[HSE06] baddeleyite-type HfO2, carbon-for-oxygen substitution next to a zirconium-for-hafnium substitution (C_O–Zr_Hf), charge +3, spin 1/2, on the O site with 3 Hf at a mean 2.08 Å, about C1 symmetry, nucleus: Hf with 7 O at 2.07 to 2.20 Å, 2.91 Å from the atom with the most spin: net spin within the atom's Voronoi cell = 0.008 electrons, atomic p spin population ρ_p (PAW sphere) = 0.001 electrons, d-orbital spin population in the atom's PAW sphere = 0.006 electrons
[r2SCAN-D4//ωB97X-D3(BJ)] the gas-phase ligand exchange Si(CH3)4 + GeH4 → SiH(CH3)3 + GeH3CH3 (remark: not checked against measurements): Δ_rH(298 K) = 20.2 kJ mol⁻¹
[TASK] interstitial H near the interface of amorphous HfO2 on monolayer WSe2, 5.6 Å into the amorphous HfO2 from interface 2, bonded to 1 O at charge +1, bonded to 3 Hf at charge -1 (remark: one site in one model; one charge is only metastable; the same calculation in HSE06 missed its lab check): trap level E_t(+1/0) measured from E_V of the WSe2 monolayer = 3.51 eV, trap level E_t(0/-1) measured from E_V of the WSe2 monolayer = -0.53 eV
[LDA] tetragonal (P42/nmc) HfO2 with Pr on 18.8% of the cation sites and compensating vacancies on 4.69% of the O sites, stress-free, one quasi-random Hf26Pr6O61 cell (remark: not checked against measurements; the tetragonal cell is distorted, and is tetragonal only on average; nearer to cubic than to tetragonal): average high-frequency dielectric constant ε_∞ = 5.06
[r2SCAN] ZnTe (F-43m), in shear on (111) along [11-2], other stresses relaxed (remark: on a k-mesh that may miss the band edges): calculated band gap at 57.8% shear strain = 0.00 eV
[PBEsol ΔSCF on r2SCAN+rVV10 geometries] α-cristobalite SiO2(101) with 2.4 OSiMe3 and 2.4 OH per nm², C atom (in a molecule with no bond to the surface; bonded to 3 H and C) of intact adsorbed Si(nPr)(OMe)3, coverage 0.61 per nm² (remark: its lab check passed, but had no case like this; one of several forms of this termination): E_B(C 1s) (adsorbate-free surface E_vac = 0, calibrated to one experimental line) = 290.08 eV
[harmonic transition-state theory on r2SCAN+rVV10//rev-vdW-DF2] surface reaction HCOOH_ads → CHOH_ads + O_ads on Mo(110) with 1.7 × 10¹⁴ cm⁻² of preadsorbed (CH3)3CN, in-plane cell area 1.75 nm² (remark: the same calculation in rev-vdW-DF2 missed its lab check on clean surfaces' barriers; any barrier to entering the layer is left out): log10(reaction probability per collision from the gas) at 300 °C, site blocking by the layer ignored = 0.0
[HSE06] β-Ga2O3 (C2/m), Be on Ga's site next to Mg on Ga's site, charge -1, spin 1/2, on the Ga site with 4 O at a mean 1.84 Å and the Ga site with 6 O at a mean 2.00 Å, about C1 symmetry, nucleus: O with 1 Be at 1.66 Å and 2 Ga at 1.93 Å, 2.63 Å from the atom with the most spin: ¹⁷O principal hyperfine coupling constant (smallest in magnitude) = 2.40 MHz, intermediate-magnitude principal value of the ¹⁷O hyperfine tensor = 2.56 MHz, ¹⁷O HFC principal value A_ii (greatest in magnitude) = -21.3 MHz, core spin-polarisation contribution to A_iso(¹⁷O) = 6.51 MHz
[HSE06 ΔSCF on r2SCAN geometries] non-crystalline In–Ga–Zn oxide with [In]:[Ga]:[Zn] = 2:1:3, O atom (neighbours Ga at 1.99 Å (which has 5 O), Zn at 2.03 Å (4 O), Zn at 2.03 Å (4 O), In at 2.22 Å (5 O); 2.44 Å from the defect) at an O vacancy holding one H (charge +1; as H on metal; the missing O was bonded to 3 In and 1 Zn; nearest metals In at 2.0 Å, In at 2.1 Å, Zn at 2.5 Å, In at 2.6 Å and Zn at 3.2 Å) (remark: not checked against measurements; a learned potential made the glass; without the cell's charged background, about 0.2 eV higher per unit of positive charge): oxygen 1s core-level binding energy minus its mean value in the film without defects = 0.02 eV
[DD-PBE0] F dopant at the O site of amorphous In-Zn-O with cation ratio In:Zn = 2:1, in place of an O atom that was bonded to two Zn (1.96, 2.04 Å) and two In (2.13, 2.20 Å) (remark: a learned potential made the glass; not checked against measurements; one site in one model): Fermi level, counted upwards from the conduction band minimum, at which the ion takes two electrons and parts into a neutral O vacancy and a distant ion (charge +1) = 0.53 eV
[rev-vdW-DF2] Al(CH3CH(CH2)CH3)2 adsorbed on Al/Cu-terminated θ-CuAl2(101) (remark: this method missed its lab check): formation energy referenced to solid Al and gas-phase CH4 and H2 = 4.04 eV
[HSE06] bixbyite In2O3 (Ia-3), titanium-for-indium substitution next to the oxygen vacancy (Ti_In–V_O), In site with 6 O ligands, mean bond length 2.19 Å, net spin moment 1 μB when the charge is +2 and 0 μB when it is +1, metastable geometry at charge +1 (remark: a lower state was found; one charge is never the lowest (negative U); the pair isn't bound at some charges; such values missed their lab check): Franck–Condon energy E_FC in final charge state +2, from the ground-state geometry of initial charge state +1 = 0.55 eV, S (q = +2, from the q = +1 geometry) = 31, 1D effective phonon energy ħΩ, charge +2, +2/+1 CCD = 12 meV, 1D effective phonon energy ħΩ, charge +1, +2/+1 CCD = 12 meV
[r2SCAN+rVV10//rev-vdW-DF2] Si3H8* → SiH3SiH2* + SiH3* on acac-precovered (1.9 nm⁻²) Ni/Si-terminated NiSi(111), 1.54 nm² cell, acac: acetylacetonate (remark: the same calculation in rev-vdW-DF2 missed its lab check on clean surfaces' barriers; the surface itself rearranges; only an estimate, as no saddle converged): reverse activation barrier from the separately adsorbed products = 1.84 eV, transition-state energy relative to the gas-phase reactant = -0.08 eV
[HSE06 (partly with r2SCAN force constants) + T-matrix] ZnSe, interstitial iron atom (Fe_i), charge state +1, 3 unpaired electrons (remark: not checked against measurements; the defect's scattering is probably a little low; a charged defect's resonance can depend on the cell's size; leaves out scattering by the defect's spin or reorientation): minimum resonant phonon-scattering frequency, sharp or broad, from the phase shifts δ(ω) = 3.0 THz
[PBEsol ΔSCF on HSE06 geometries] non-crystalline Al2O3 on the (-201) plane of beta-phase Ga2O3, Ga atom (bonded to 5 O at 1.81 to 2.09 Å; 2.5 Å from the defect's centre; 0.1 Å into the β-Ga2O3 from the interface) at interstitial H (charge +1; 0.1 Å into the amorphous Al2O3 from the interface) in a stack (remark: atoms' shifts narrowly missed their lab check; one small model of the interface; the glass has partly ordered): Ga 2p CLS vs. the same atom with the defect absent = 0.72 eV, initial-state contribution to the Ga 2p core-level shift relative to the same atom without the defect = 0.72 eV, ΔE_B^final(Ga 2p), screening term only, vs. the same atom without the defect = 0.00 eV
[RPBE//rev-vdW-DF2] reaction SiH2I2* → SiHI2* + H* on Si-terminated PtSi(011) (axes b < a < c) precovered with 3.8 CH2CHCH2 per nm², in-plane cell area 1.58 nm² (remark: not checked against measurements): ΔE_rxn (species adsorbed separately) = -0.75 eV
[BEEF-vdW on rev-vdW-DF2 geometries] 4H-SiC(0001), with one OH on each top Si atom, ordered monolayer of the aminosilane C16H34F3NSi (O-H* + R-SiMe2(NMe2) → O-SiMe2R* + HNMe2, R = 12,12,12-trifluorododecyl) (remark: not checked against measurements; on the hexagonally stacked one of this polytype's two terraces; a small difference, which magnifies errors; at one density or more, the reference surface relaxed to a lower form): incremental reaction energy per added molecule (2.04 → 2.44 nm⁻², negative if exothermic) = 0.6 eV, incremental reaction energy per added molecule (2.44 → 3.05 nm⁻², negative if exothermic) = -0.7 eV
[PBEsol] hydroxylated (-111) surface of monoclinic ZrO2 with 4.5 bridging OH groups per nm², band of the Zr-O stretch of O bonded to Mo and Zr (mixed with the antisymmetric Zr-O stretch of O bonded to Mo and three Zr; Mo-O stretch of O bonded to Mo and three Zr; one mode per cell) at the reacting site after the step O-H* + MoO2Cl2 → O-MoO2Cl* + HCl, in-plane cell area of 1.3 nm² (remark: not checked against measurements; the product may have lower forms; less sure, as it couples to atoms that were held; rough, from few k-points): in-plane IR intensity per cell (x + y) = 200 km/mol
[PBEsol on rescaled r2SCAN geometries] tetragonal MoSi2 (I4/mmm), unsupported (110) film with a thickness of 2.94 nm, made, 13 layers of atoms, upper face decorated with ordered nitrogen adatoms at an areal density of 5.6 nm⁻² (remark: not checked against measurements): adsorption energy per N atom relative to ½ N2 (negative = bound, no ZPE) = -0.63 eV
[ωB97M-V//ωB97X-D3(BJ)] gas-phase ligand exchange via proton transfer NbBr5 + (CH3)3CNH2 → Nb((CH3)3CNH)Br4 + HBr (remark: this method missed its lab check on transition metals' reaction enthalpies): Δ_rH(298 K) = -0.5 kJ mol⁻¹, Gibbs free energy of reaction at 100 °C and 1 bar = 6.0 kJ mol⁻¹, Gibbs free energy of reaction at 200 °C and 1 bar = 8.1 kJ mol⁻¹, Gibbs free energy of reaction at 300 °C and 1 bar = 10.2 kJ mol⁻¹, Gibbs free energy of reaction at 400 °C and 1 bar = 12.2 kJ mol⁻¹
[binary-encounter-Bethe (BEB) theory on G0W0 levels//ωB97X-D3(BJ)] gaseous ZnEt(vinyl), name: ethyl(vinyl)zinc (remark: not checked against measurements): total electron impact ionisation cross-section at 70 eV = 14.5 Å², total electron impact ionisation cross-section at 100 eV = 14.2 Å², total electron impact ionisation cross-section at 200 eV = 11.7 Å², total electron impact ionisation cross-section at 500 eV = 7.21 Å², total electron impact ionisation cross-section at 1000 eV = 4.51 Å²
[r2SCAN+rVV10] bare GaAs(110), etch step *GaCl + HCl(g) → *GaCl-Cl + H (on 1 As), where Cl is shared with Ga (HCl splitting its H-Cl bond; once the site has reacted with 1 HCl), 1.35 nm² cell (remark: the molecule first splits at other atoms; the saddle covers only a later part of the step; so low a frequency is only rough): lower bound on the magnitude of the TS imaginary frequency = 83 1/cm
[B2GP-PLYP-D3(BJ)//ωB97X-D3(BJ)] the gas-phase dissociative electron attachment e⁻ + Zr(OMe)4(NHMe2) → Zr(OMe)3(NHMe2) + OCH3⁻ (remark: not checked against measurements): thermochemical threshold at 0 K = 3.43 eV
[harmonic transition-state theory on rev-vdW-DF2] reaction Ru(C6H6)(chd)* → Ru(chd)* + C6H6* on Al-terminated RuAl(100) precovered with 1.9 CH3CH(CH2)CH3 per nm², 1.61 nm² cell, chd: 1,3-cyclohexadiene (remark: this method missed its lab check on clean surfaces' barriers; only an estimate, as no saddle converged; may be too fast, as any rise to the separated fragments isn't counted): log10 of the rate constant of the forward reaction in s⁻¹ at 200 °C = -0.4, log10 of the rate constant of the forward reaction in s⁻¹ at 300 °C = 2.1, log10 of the rate constant of the forward reaction in s⁻¹ at 400 °C = 3.8, log10(reaction probability per collision from the gas) at 300 °C, site blocking by the layer ignored = -9.2
[r2SCAN+rVV10//rev-vdW-DF2] *CH2N → *HCN + *H on Ni2Al3(10-11) (Al-terminated) (remark: not checked against measurements): ΔE_rxn (species adsorbed separately) = 0.20 eV
[optB88-vdW//rev-vdW-DF2] Al-terminated Al3Ta(110) with 7.2 Br per nm² preadsorbed plus a further adsorbed Br atom, in-plane cell area 1.4 nm² (remark: the same calculation in rev-vdW-DF2 missed its lab check on clean surfaces; the surface itself rearranges; the layer rearranges into a lower form than its reference; the layer has a lower arrangement that the search missed; may include a further rebuilding of the surface): adsorption energy ΔE_ads (exothermic negative) = -3.00 eV
[optB86b-vdW on r2SCAN geometries] trigonal Ta2N (P-31m), iridium diffusing interstitially (remark: not checked against measurements; a lower, disordered structure isn't counted): barrier to migration parallel to the (001) plane = 1.06 eV, migration energy for three-dimensional diffusion = 1.99 eV, formation energy of the highest transition state for Ir migration, referenced to bulk Ir = 7.39 eV
[harmonic transition-state theory on r2SCAN+rVV10//rev-vdW-DF2] the reaction Al(N(CH3)2)2* + ZrCpCl3* → Al(N(CH3)2)2Cl* + ZrCpCl2* on Al-terminated D023-ZrAl3(110) (remark: the same calculation in rev-vdW-DF2 missed its lab check on barriers): log10 of the forward rate constant in site⁻¹ s⁻¹ at 200 °C and unit coverages = 7.8, log10 of the forward rate constant in site⁻¹ s⁻¹ at 300 °C and unit coverages = 8.6, log10 of the forward rate constant in site⁻¹ s⁻¹ at 400 °C and unit coverages = 9.1, base-10 logarithm of the per-site reverse rate constant in s⁻¹ at 300 °C and unit coverages = 3.5
[r2SCAN on PBEsol geometries] cubic Mo3Si (Pm-3n), O atoms randomly occupying interstitial sites, 3.1 for every 100 atomic sites of the perfect crystal (remark: the interstitials may not be on their most stable site): DOS at E_F = 0.45 states/(eV atom)
[HISS] O vacancy near the interface between amorphous Al2O3 and monolayer WSe2, Al2O3 on top, interface 2, 2.1 Å into a-Al2O3, site CN = 3 (Al), ε_F at VBM of ML-WSe2, μ set by the O2 molecule (remark: one site in one model; not checked against measurements): defect formation energy in charge state +1 = 7.54 eV, defect formation energy in charge state 0 = 7.32 eV
[DD-PBE0] Cl on O's site in amorphous In-Ga-Zn oxide (In:Ga:Zn = 4:2:3), at an O site originally bonded to Ga at 1.82 Å, Zn at 1.97 Å, Zn at 2.02 Å, In at 2.26 Å (remark: a learned potential made the glass; not checked against measurements; one site in one model; includes a lasting rearrangement of the glass): Fermi level, counted upwards from the conduction band minimum, at which the ion takes two electrons and parts into a neutral O vacancy and a distant ion (charge +1) = -0.07 eV
[harmonic transition-state theory on optB88-vdW//rev-vdW-DF2] dissociation of adsorbed SiH3CH3 into SiH2CH3* and H* on Si-terminated NbSi2(10-12) bearing 3.9 N(CH3)2 per nm², in-plane cell area 1.53 nm² (remark: the same calculation in rev-vdW-DF2 missed its lab check on clean surfaces' barriers; an adsorbed state may be short-lived; the layer rearranges into a higher form than its reference, and a lower one may exist): log10 of the rate constant of the forward reaction in s⁻¹ at 200 °C = 6.7, log10 of the rate constant of the forward reaction in s⁻¹ at 300 °C = 7.4, log10 of the rate constant of the forward reaction in s⁻¹ at 400 °C = 7.9